Calculated properties

## Bi2Te3, sheet
DFT-PBE results
lowest ω_opt(Γ) (< 0 if imaginary): 35.76 cm-1

## rhombohedral ZrNb5N6 in R32, +1.5% biaxial strain parallel to (10-10)
PET-MAD-S 1.6 (machine-learned potential) results
ΔE vs. the undeformed cell: 8.036 meV atom⁻¹
mean in-plane normal stress in the tension-positive convention: 7.903 GPa

## hexagonal SrAu5 in P6/mmm
DFT-PBEsol results
enthalpy of formation: -0.4 eV/atom

## rhombohedral Cu3TaTe3Se in R3m, -1.2% biaxial strain parallel to (10-10)
DFT-PBEsol results
V/N: 24 Å³ per atom

## rhombohedral Bi2AlFeO6 in R3
WC results
remark: not the ground state
lowest ω_opt(Γ) (< 0 if imaginary): 99.09 cm-1

## cubic Cu2PdSn in Fm-3m
DFT-PBEsol results
DOS within ~0.2 eV of E_F: 0.330 states/eV per atom
mean Fermi speed: 9.780 10⁵ m/s

## trigonal Ti3Ir3Ge2Si in P3
DFT-r2SCAN results
enthalpy of formation: -0.9 eV/atom

## trigonal Pt6GeSi2 in P31m
WC results
computed band gap: 0.0 eV

## LuAlO3 in P63/mmc
revPBE results
enthalpy of formation: -3.1 eV/atom

## monoclinic Pd3Fe in C2/m
DFT-PBE results
DOS within ~0.2 eV of E_F: 0.952 states/eV per atom
mean Fermi speed: 3.243 10⁵ m/s
DOS spin polarization near E_F: -63.96 %
maximum local spin moment: 3.198 μB
measured: Pd3Fe (Cu3Au type, Pm-3m): ordered moment 2.7 μB (for Fe)

## Ge3Si5 in Cmm2
DFT-PBE results
d_max from Ge to its first coordination shell: 2.464 angstrom

## HfPtS4 in P2/m
MS2 results
directionally averaged hole effective mass (harmonic mean): 0.649 m0

## Ca2HfSnO6 in Fm-3m
DFT-PBE results
directionally averaged hole effective mass (harmonic mean): 1.265 m0

## trigonal SiSn in P-3m1
r2SCAN+rVV10 results
V/N: 27 Å³ per atom

## orthorhombic PdNiSn2 in Pmc21, under uniaxial strain of +3% in the [010] direction, other dimensions fixed
DFT-PBEsol results
computed band gap: 0.0 eV

## PbSn4Se5 in I4/mmm, +2.4% uniaxial strain along [100]
PET-OMAD-S (machine-learned potential) results
ΔE vs. the undeformed cell: 1.716 meV atom⁻¹
σ (uniaxial, tension positive): 0.863 GPa

## monoclinic BiCu2InO4 in P2/m
PBE+U results
electron effective mass: 0.59 m0

## orthorhombic Au3PdCu4Sn4 in Amm2, uniaxial strain ε = -1.5% along [100]
DFT-PBE results
V/N: 18 Å³ per atom

## rhombohedral SnZnTeSe in R3m
DFT-HSE06 results
computed minimum direct band gap: 0.623 eV

## tetragonal Mo2CuAl in P4/mmm
PET-OMat-S (machine-learned potential) results
lowest ω_opt(Γ) (< 0 if imaginary): 117.2 cm-1

## Hf3SiNb2N6 in P-3m1
DFT-PBEsol results
V/N: 11 Å³ per atom

## Fe2PtNi9 in P4/mmm
EAM (force field) results
elastic constant C44: 116.6 GPa
ν_VRH: 0.323
polycrystalline longitudinal sound velocity: 5.109 km s⁻¹
polycrystalline transverse sound velocity: 2.613 km s⁻¹
elastic Debye temperature θ_D: 390.0 K

## monoclinic Zr2SSe3 in C2
MACE-MPA-0 (machine-learned potential) results
polycrystalline shear modulus in the Voigt-Reuss-Hill approximation: 3.33 GPa
E_Hill: 7.96 GPa
ν_VRH: 0.195
polycrystalline longitudinal sound velocity: 1.572 km s⁻¹
polycrystalline transverse sound velocity: 0.968 km s⁻¹
elastic Debye temperature θ_D: 97.07 K

## monoclinic WMoSe2Te2 in P21/m, -1.6% biaxial strain parallel to (001)
PBE+D3(BJ) results
cell length a: 5.995 angstrom
unit-cell parameter b: 3.309 angstrom
cell length c: 13.73 angstrom
density: 8.509 g/cc
mean nearest-neighbour distance: 2.614 angstrom
minimum first-shell distance around Se: 2.509 angstrom